Calculated properties

Compound & Space group & Functional & K0 [GPa] \\
\hline
RbRh2Sb2 & I4/mmm & r2SCAN+rVV10 & 44 \\
NbNiAs & Pnma & r2SCAN+rVV10 & 208 \\
SrV4O8 & C2/m & r2SCAN+U & 83 \\
ordered Hf0.5Zr0.5CuGa & P-6m2 & r2SCAN & 136 \\
MgZn2O3 & Cmc21 & r2SCAN & 141 \\
TiCu3 & P4/nmm & r2SCAN & 149 \\
BaPb4Zr5O15 & Cm & r2SCAN & 134 \\
LiNb15N16 & Fmm2 & r2SCAN & 315 \\
NaGa(SO4)2 & C2/m & r2SCAN+rVV10 & 56 \\
Ni2Ir & Cmcm & r2SCAN+rVV10 & 248 \\
NaAgGa2O4 & I-4 & r2SCAN & 96 \\
Nb7Ga24Pb & P4/mmm & r2SCAN & 120 \\